Within r2SCAN meta-GGA, Sn3Ni4La2Sb [P-4m2] is found to have a main component Vzz of the EFG tensor at La of 2.87 ×10²¹ V/m², a lanthanum electric field gradient (EFG) asymmetry parameter of 0.84, a magnitude of CQ(La) of 14.3 MHz, a frequency of the uppermost La NQR line of 2.83 MHz, a main component Vzz of the EFG tensor at Sb of -17.5 ×10²¹ V/m² and an antimony electric field gradient (EFG) asymmetry parameter of 0.00.

WRb2Br4Cl2 [C2/m] was studied in r2SCAN+U+rVV10, where its 4p-projected electron count per Rb site in the occupied bands equals 6.0, its VBM-referenced center of mass of the occupied Rb 4p partial DOS equals -9.84 eV, its 5d-projected electron count per W site in the occupied bands equals 4.3, its 4p-projected electron count per Br site in the occupied bands equals 5.5, its VBM-referenced center of mass of the occupied Br 4p partial DOS equals -2.02 eV and its 3p-projected electron count per Cl site in the occupied bands equals 5.5.

Within r2SCAN meta-GGA, AgCuNi2N [P4/mmm] is found to have a 2p-projected electron count per N site in the occupied bands of 4.4 and a centre of gravity of the occupied N 2p states with respect to the Fermi energy of -6.33 eV.

Within r2SCAN meta-GGA, CrMn2B6 [Immm] is found to have an unscreened Drude plasma frequency ħω_p of 1.82 eV, an unscreened plasma energy (minimum over polarisation directions) of 1.50 eV, a fraction of incident sunlight absorbed by an opaque specimen of 51 %, a visible light transmittance of a 10 nm film of 20 %, a bandwidth of hyperbolic dispersion of 0.00 eV and an average imaginary part of the interband relative permittivity (800–2500 nm) of 16.

RuCo3 [I4/mmm] was studied in r2SCAN meta-GGA, where its normalized volume derivative of the magnetic moment, (V/M)(dM/dV) equals 0.81 and its bulk modulus −V(∂P/∂V) equals 210 GPa.

Within r2SCAN meta-GGA, Sc2FeAuC [P4/mmm] is found to have an unscreened Drude plasma frequency ħω_p of 3.30 eV, an unscreened plasma energy (minimum over polarisation directions) of 2.98 eV, a lowest volume plasmon energy Ep of 8.65 eV, a fraction of incident sunlight absorbed by an opaque specimen of 49 %, a visible light transmittance of a 10 nm film of 29 % and a bandwidth of hyperbolic dispersion of 0.00 eV.

AlInYLa [F-43m] was studied in r2SCAN meta-GGA, where its N(EF) equals 0.40 per eV per atom.

Within r2SCAN meta-GGA, HfCuLiSeS2 [Cmcm] is found to have a calculated smallest valence-to-conduction band separation at the same k-point of 0.57 eV and a calculated electronic band gap Eg with SOC included of 0.57 eV.